A Zn atom (neighbours O at 1.91, 2.01 and 2.06 Å; H at 1.63 Å; nearest metal Zn at 2.78 Å; 1.63 Å from the defect) at an O vacancy holding one H (charge 0; as H on metal; the missing O was bonded to 1 In and 2 Zn; nearest metals Zn at 1.7 Å, Zn at 2.0 Å, In at 2.3 Å, Zn at 3.0 Å and Zn at 3.1 Å) in amorphous In-Ga-Zn-O (In:Ga:Zn = 1:1:2) was studied in HSE06 on r2SCAN geometries (remark: not checked against measurements; a learned potential made the glass; the isotropic part lacks core polarization; this form is never the stable one in HSE06), where its isotropic ⁶⁷Zn hyperfine coupling equals 14.5 MHz, its principal ⁶⁷Zn hyperfine value (smallest in size) equals 13.5 MHz, its principal ⁶⁷Zn hyperfine value (middle in size) equals 13.6 MHz and its principal ⁶⁷Zn hyperfine value (largest in size) equals 16.4 MHz. A Zn atom (neighbours O at 1.97, 1.97, 1.99 and 2.04 Å; nearest metal Zn at 2.93 Å; 4.66 Å from the defect) at an O vacancy with one H 2.1 Å away (charge 0; as H on metal; the missing O was bonded to 4 Zn; the metals nearest to the vacant site are Zn at 1.9 Å, Zn at 2.0 Å, Zn at 2.1 Å, Zn at 2.4 Å and Zn at 2.7 Å) in In-Zn-O in the amorphous phase (In:Zn at. ratio 1:5) was studied in LAK on r2SCAN geometries (remark: not checked against measurements; a learned potential made the glass; it may ionize in a larger cell; the isotropic part lacks core polarization; this form is never the stable one in HSE06), where its isotropic ⁶⁷Zn hyperfine coupling equals 15.0 MHz, its principal ⁶⁷Zn hyperfine value (smallest in size) equals 14.6 MHz, its principal ⁶⁷Zn hyperfine value (middle in size) equals 14.7 MHz and its principal ⁶⁷Zn hyperfine value (largest in size) equals 15.6 MHz. Within LAK on r2SCAN geometries, a Zn atom (neighbours O at 2.00, 2.01 and 2.04 Å; H at 1.69 Å; nearest metal Zn at 2.85 Å; 1.69 Å from the defect) at an O vacancy holding one H (charge 0; as H on metal; the missing O was bonded to 1 Ga and 3 Zn; nearest metals Zn at 1.6 Å, Ga at 1.8 Å, Zn at 2.2 Å, Zn at 2.7 Å and Zn at 3.5 Å) in amorphous In-Ga-Zn oxide (In:Ga:Zn = 1:3:6) (remark: not checked against measurements; a learned potential made the glass; the isotropic part lacks core polarization; this form is never the stable one in HSE06) is found to have an isotropic ⁶⁷Zn hyperfine coupling of 16.2 MHz, a principal ⁶⁷Zn hyperfine value (smallest in size) of 13.7 MHz, a principal ⁶⁷Zn hyperfine value (middle in size) of 15.0 MHz and a principal ⁶⁷Zn hyperfine value (largest in size) of 19.9 MHz. Within LAK on r2SCAN geometries, a Zn atom (neighbours O at 1.90, 2.00, 2.05 and 2.16 Å; nearest metal Zn at 2.78 Å; 5.09 Å from the defect) at an O vacancy holding one H (charge 0; as H on metal; the missing O was bonded to 1 Ga and 3 Zn; nearest metals Ga at 2.0 Å, Zn at 2.0 Å, Zn at 2.3 Å, Zn at 2.4 Å and Ga at 3.6 Å) in Ga-Zn-O in the amorphous phase (Ga:Zn at. ratio 1:2) (remark: not checked against measurements; a learned potential made the glass; the isotropic part lacks core polarization; this form is never the stable one in HSE06) is found to have an isotropic ⁶⁷Zn hyperfine coupling of 7.4 MHz, a principal ⁶⁷Zn hyperfine value (smallest in size) of 7.1 MHz, a principal ⁶⁷Zn hyperfine value (middle in size) of 7.2 MHz and a principal ⁶⁷Zn hyperfine value (largest in size) of 7.9 MHz. Within r2SCAN meta-GGA, a Zn atom (neighbours O at 1.94 and 2.02 Å; H at 1.58 Å; nearest metal Ga at 2.72 Å; 1.58 Å from the defect) at an O vacancy with one H 2.3 Å away (charge 0; as H on metal; the missing O was bonded to 1 Ga and 2 Zn; the metals nearest to the vacant site are Ga at 1.6 Å, Zn at 2.0 Å, Zn at 2.7 Å, Ga at 3.0 Å and Ga at 3.7 Å) in InGaZnO4 in a low-density amorphous state at 5.53 g/cm³ (remark: not checked against measurements; a learned potential made the glass; the structure isn't a minimum in HSE06; it may ionize in a larger cell; the isotropic part lacks core polarization; this form is never the stable one in HSE06) is found to have an isotropic ⁶⁷Zn hyperfine coupling of -18.6 MHz, a principal ⁶⁷Zn hyperfine value (smallest in size) of -1.0 MHz, a principal ⁶⁷Zn hyperfine value (middle in size) of -24.1 MHz and a principal ⁶⁷Zn hyperfine value (largest in size) of -30.6 MHz. A Zn atom (neighbours O at 2.01, 2.05 and 2.13 Å; H at 1.64 Å; nearest metal Zn at 2.79 Å; 1.64 Å from the defect) at an O vacancy with one H 2.3 Å away (charge 0; as H on metal; the missing O was bonded to 1 In and 3 Zn; the metals nearest to the vacant site are Zn at 1.7 Å, Zn at 1.8 Å, Zn at 1.8 Å, In at 2.3 Å and Ga at 3.6 Å) in amorphous In-Ga-Zn-O (In:Ga:Zn = 1:1:4) was studied in HSE06 on r2SCAN geometries (remark: not checked against measurements; a learned potential made the glass; it may ionize in a larger cell; the isotropic part lacks core polarization; this form is never the stable one in HSE06), where its isotropic ⁶⁷Zn hyperfine coupling equals -18.8 MHz, its principal ⁶⁷Zn hyperfine value (smallest in size) equals -12.6 MHz, its principal ⁶⁷Zn hyperfine value (middle in size) equals -19.8 MHz and its principal ⁶⁷Zn hyperfine value (largest in size) equals -23.9 MHz. Within LAK on r2SCAN geometries, a Zn atom (neighbours O at 1.90 and 1.99 Å; H at 1.69 Å; nearest metal In at 2.77 Å; 1.69 Å from the defect) at an O vacancy holding one H (charge 0; as H on metal; the missing O was bonded to 2 In and 1 Zn; nearest metals Zn at 1.8 Å, In at 2.2 Å, In at 2.3 Å, Zn at 2.9 Å and Ga at 3.5 Å) in amorphous In-Ga-Zn-O (In:Ga:Zn = 2:1:2) (remark: not checked against measurements; a learned potential made the glass; it may ionize in a larger cell; the isotropic part lacks core polarization; this form is never the stable one in HSE06) is found to have an isotropic ⁶⁷Zn hyperfine coupling of 244 MHz, a principal ⁶⁷Zn hyperfine value (smallest in size) of 231 MHz, a principal ⁶⁷Zn hyperfine value (middle in size) of 233 MHz and a principal ⁶⁷Zn hyperfine value (largest in size) of 268 MHz. A Zn atom (neighbours O at 1.97, 1.97, 2.01 and 2.10 Å; nearest metal Ga at 3.11 Å; 3.7 Å from the defect) at an O vacancy with one H 3.9 Å away (charge 0; as H on metal; the missing O was bonded to 2 Ga and 1 Zn; the metals nearest to the vacant site are Zn at 1.4 Å, Ga at 1.9 Å, Ga at 2.3 Å, Zn at 3.1 Å and Zn at 3.7 Å) in amorphous In-Ga-Zn oxide (In:Ga:Zn = 1:3:2) was studied in HSE06 on r2SCAN geometries (remark: not checked against measurements; a learned potential made the glass; the isotropic part lacks core polarization; this form is never the stable one in HSE06), where its isotropic ⁶⁷Zn hyperfine coupling equals 11.4 MHz, its principal ⁶⁷Zn hyperfine value (smallest in size) equals 10.5 MHz, its principal ⁶⁷Zn hyperfine value (middle in size) equals 10.6 MHz and its principal ⁶⁷Zn hyperfine value (largest in size) equals 13.0 MHz.